Calculated properties

- missing O atom with S added, near the boundary of amorphous SiO₂ on amorphous InGaZnO₄ (model 2), in the amorphous InGaZnO₄, 6.6 Å away from interface 1: HISS (remark: one site in one model; not checked against measurements) energy released on binding a free S atom, with the defect in charge state +1 both before and after 4.03 eV, energy released on binding a free S atom, with the defect in charge state 0 both before and after 5.44 eV, energy released on binding a free S atom, with the Fermi level at the conduction-band minimum of amorphous InGaZnO₄ 5.44 eV
- an O vacancy with added S near the interface of amorphous HfO2 on amorphous InGaZn4O7, 0.2 Å into the amorphous HfO2 from interface 1: HISS (remark: one site in one model; the defect moves or rebonds away from this site; a lower structure may be missing; includes a wider rearrangement of the stack; not checked against measurements) energy released on binding a free S atom, with the defect in charge state +2 both before and after 0.71 eV, energy released on binding a free S atom, with the Fermi level at the valence-band maximum of amorphous InGaZn₄O₇ 6.83 eV, binding energy with respect to atomic S (positive = exothermic binding) at E_F = E_V + E_g/2 of amorphous InGaZn₄O₇ 3.44 eV
- V_O with added S near the a-HfO₂/a-In₃GaZn₂O₈ interface, in the amorphous In₃GaZn₂O₈, 0.5 Å away from interface 1: HISS (remark: one site in one model; a lower structure may be missing; not checked against measurements) energy released on binding a free S atom, with the defect in charge state +2 both before and after 2.30 eV
- V_O with added S near the a-HfO₂/a-InGa₃Zn₂O₈ interface, in the amorphous InGa₃Zn₂O₈, 0.7 Å away from interface 1: r2SCAN (remark: one site in one model; includes a wider rearrangement of the stack; not checked against measurements) energy released on binding a free S atom, with the defect in charge state +1 both before and after 3.65 eV, energy released on binding a free S atom, with the defect in charge state 0 both before and after 4.31 eV
- V_O with added S near the a-Al₂O₃/a-InGaZnO₄ interface, in the amorphous Al₂O₃, 1.2 Å away from interface 1: HSE06 (remark: one site in one model; includes a wider rearrangement of the stack; not checked against measurements) energy released on binding a free S atom, with the defect in charge state +1 both before and after 2.54 eV, energy released on binding a free S atom, with the defect in charge state 0 both before and after 4.10 eV
- SiO2 on Si(001), Si dangling bond (backed by three Si, a model of the Pb1 centre) with added S near the interface, 0.7 Å into the Si from interface 2: HISS (remark: one site in one model; the site was built around H, so may be tight; a lower structure may be missing; not checked against measurements) energy released on binding a free S atom, with the defect in charge state -1 both before and after 3.63 eV, dissociation energy to release a free S atom with the Fermi level at the CBM of Si (positive if bound) 3.63 eV
- V_O with added S near the a-Al₂O₃/a-InGa₃Zn₂O₈ interface, in the amorphous Al₂O₃, 0.7 Å away from interface 1: HISS (remark: one site in one model; a lower structure may be missing; includes a wider rearrangement of the stack; an unsure charge correction; its depth differs with its charge; not checked against measurements) energy released on binding a free S atom, with the defect in charge state +2 both before and after 3.05 eV, binding energy with respect to atomic S (positive = exothermic binding) at E_F = E_V + E_g/2 of amorphous InGa₃Zn₂O₈ 3.05 eV
- a Si dangling bond (backed by two Ge and one Si) with added S near the interface of HfO2/SiO2 on Si0.75Ge0.25(001) strained to Si, 0.6 Å into the Si0.75Ge0.25 from interface 4, the lower (001) face of Si0.75Ge0.25 against SiO2: HSE06 (remark: one site in one model; the site was built around H, so may be tight; a lower structure may be missing; the passivant also bonds to other atoms; not checked against measurements) energy released on binding a free S atom, with the defect in charge state +1 both before and after 3.32 eV, energy released on binding a free S atom, with the defect in charge state -1 both before and after 3.78 eV, energy gain upon attaching an isolated sulfur atom with the electron chemical potential at the VBM of Si₀.₇₅Ge₀.₂₅ 3.28 eV, binding energy relative to an isolated S atom with the Fermi level at midgap of Si₀.₇₅Ge₀.₂₅ (positive = bound) 3.74 eV, energy gain on capture of a neutral S atom from vacuum (Fermi level at the Si₀.₇₅Ge₀.₂₅ conduction-band minimum, positive if exothermic) 3.78 eV